[DFT-r2SCAN] HfNi5 (Cmmm), +3% biaxial strain in the (100) plane, other dimensions held: lowest optical phonon at the zone centre (negative if imaginary) = 120.3 cm⁻¹
[DFT-r2SCAN] In2SbGaAlAs5 (Cm, #8), +4.5% [001] uniaxial strain: lowest optical phonon at the zone centre (negative if imaginary) = 42.42 cm⁻¹
[HSEsol] intermetallic CaIn3 (Pm-3m, #221): lowest optical phonon at the zone centre (negative if imaginary) = 77.23 cm⁻¹
[DFT-PBEsol] Al3PAs2 (P3m1): lowest optical phonon at the zone centre (negative if imaginary) = 65.27 cm⁻¹, mean electronic relative permittivity = 9.107, mean lattice thermal conductivity at 300 K = 46.49 W/(m K), lattice thermal conductivity across the c axis at 300 K = 50.98 W/(m K), lattice thermal conductivity along the c axis at 300 K = 37.50 W/(m K), mean lattice thermal conductivity at 300 K with a single isotope of each element = 46.49 W/(m K)
[MACE-MPA-0 (machine-learned potential)] intermetallic Ta2Ti2Ru (I4/mmm, #139): lowest optical phonon at the zone centre (negative if imaginary) = 78.56 cm⁻¹
[DFT-r2SCAN] intermetallic Cr2Ir (Cmcm, #63), under +3.38% shear between [100] and [010]: lowest optical phonon at the zone centre (negative if imaginary) = 98.82 cm⁻¹
[GFN1-xTB (tight binding)] cooperite (PtS), -0.5% [100] uniaxial strain: lowest optical phonon at the zone centre (negative if imaginary) = 75.90 cm⁻¹
[DFT-r2SCAN] cadmium zinc telluride (Cd6ZnTe7) (R3m, #160): lowest optical phonon at the zone centre (negative if imaginary) = 16.89 cm⁻¹
[DFT-r2SCAN] L12 Fe3Ga (Pm-3m, #221), under +1.5% shear between [001] and [110]: lowest optical phonon at the zone centre (negative if imaginary) = 200.4 cm⁻¹
[DFT-r2SCAN] Cs2CoS2F (P-3m1, #164), +1.5% [0001] uniaxial strain: lowest optical phonon at the zone centre (negative if imaginary) = 47.42 cm⁻¹, mean electronic relative permittivity = 6.785, long-wavelength refractive index (mean over directions) = 2.605
[rigid-ion Morse (force field)] SrZrGe2O7 (C2, #5): lowest optical phonon at the zone centre (negative if imaginary) = 34.65 cm⁻¹
[DFT-r2SCAN] MgZn2SeTe2 (Imm2): lowest optical phonon at the zone centre (negative if imaginary) = 57.26 cm⁻¹, mean lattice thermal conductivity at 300 K = 10.95 W/(m K), mean lattice thermal conductivity at 300 K with a single isotope of each element = 11.38 W/(m K)
[DFT-r2SCAN] YAlSbAsO8 (I-4m2, #119), using the YScSbAsO8 cell parameters: lowest optical phonon at the zone centre (negative if imaginary) = -237.4 cm⁻¹, mean electronic relative permittivity = 3.766, long-wavelength refractive index (mean over directions) = 1.941, birefringence (extraordinary less ordinary index) = 0.167
[DFT-r2SCAN] thallium niobium oxide (TlNbO3) (P4mm, #99): lowest optical phonon at the zone centre (negative if imaginary) = 71.82 cm⁻¹
[DFT-r2SCAN] ZnCd2C3N6 (C2/m, #12), pressurized to 16 GPa: lowest optical phonon at the zone centre (negative if imaginary) = 75.68 cm⁻¹
[rev-vdW-DF2] BaSrPH (P6_3mc, #186): lowest optical phonon at the zone centre (negative if imaginary) = 55.72 cm⁻¹
[DFT-PBEsol] lithium indium oxide (Li5InO4) (P2/m, #10): lowest optical phonon at the zone centre (negative if imaginary) = 153.3 cm⁻¹, mean electronic relative permittivity = 3.523, long-wavelength refractive index (mean over directions) = 1.877
[SevenNet-l3i5 (machine-learned potential)] lead tin sulfide (Pb3SnS4) (C2/m, #12), (001)-plane biaxial strain: -1.5%: lowest optical phonon at the zone centre (negative if imaginary) = -26.01 cm⁻¹
[DFT-PBEsol] ZrTi2Ni3Si3 (P3m1), +1.5% biaxial strain in the (0001) plane: lowest optical phonon at the zone centre (negative if imaginary) = 117.2 cm⁻¹
[DFT-PBEsol] zinc-blende InSb (F-43m), +2.4% uniaxial strain along [001]: lowest optical phonon at the zone centre (negative if imaginary) = 170.7 cm⁻¹, mean lattice thermal conductivity at 300 K = 13.71 W/(m K), lattice thermal conductivity across the c axis at 300 K = 13.56 W/(m K), lattice thermal conductivity along the c axis at 300 K = 14.00 W/(m K), mean lattice thermal conductivity at 300 K with a single isotope of each element = 13.79 W/(m K) [experiment: InSb (F-43m): thermal conductivity 18 W/(m K) (1e+17 carriers per cm³, 273 K, n-type); unstrained InSb (F-43m): thermal conductivity 0.18 W/(cm K) (300 K); unstrained InSb (sphalerite, F-43m): thermal conductivity 16 W/(m K) (300 K)]
[DFT (LDA)] Sn4SSe2Te (P2/m): lowest optical phonon at the zone centre (negative if imaginary) = -62.99 cm⁻¹
[vdW-DF3-opt1] MgHf3N4 (Pm-3m): lowest optical phonon at the zone centre (negative if imaginary) = 141.9 cm⁻¹
[DFT-PBEsol] scandium indium aluminum nitride (Sc2In2AlN5) (R3m, #160): lowest optical phonon at the zone centre (negative if imaginary) = 83.83 cm⁻¹, mean electronic relative permittivity = 8.580, long-wavelength refractive index (mean over directions) = 2.929, birefringence (extraordinary less ordinary index) = -0.029
[DFT-r2SCAN] KTlH2F4 (I422, #97): lowest optical phonon at the zone centre (negative if imaginary) = 57.05 cm⁻¹, mean electronic relative permittivity = 2.388, long-wavelength refractive index (mean over directions) = 1.545, birefringence (extraordinary less ordinary index) = -0.001
[r2SCAN+rVV10] GeSb2S2Te2 (R3m, #160), under +1.2% shear between [11-20] and [0001]: lowest optical phonon at the zone centre (negative if imaginary) = 25.08 cm⁻¹
[SevenNet-l3i5 (machine-learned potential)] Na5H4F (C2/m, #12): lowest optical phonon at the zone centre (negative if imaginary) = 102.7 cm⁻¹
[DFT-HSE06] intermetallic TaMo4 (I4/m, #87), +3.6% (001) biaxial strain, out-of-plane dimension fixed: lowest optical phonon at the zone centre (negative if imaginary) = 139.4 cm⁻¹
[DFT-PBEsol] cesium tantalum sulfide (Cs3TaS4) (I-43m, #217): lowest optical phonon at the zone centre (negative if imaginary) = 26.50 cm⁻¹, mean electronic relative permittivity = 3.664, long-wavelength refractive index (mean over directions) = 1.914, birefringence (extraordinary less ordinary index) = 0.000
[DFT-PBEsol] Na4SiCN4 (C2/m, #12): lowest optical phonon at the zone centre (negative if imaginary) = 95.84 cm⁻¹
[DFT-PBEsol] LiHg2TlTe2Se2 (C2, #5): lowest optical phonon at the zone centre (negative if imaginary) = 24.01 cm⁻¹
[DFT-r2SCAN] intermetallic CdLa2 (Cmcm, #63): lowest optical phonon at the zone centre (negative if imaginary) = 11.27 cm⁻¹
[MACE-MPA-0 (machine-learned potential)] vanadium copper sulfide (V2CuS4) (Imm2, #44): lowest optical phonon at the zone centre (negative if imaginary) = 67.26 cm⁻¹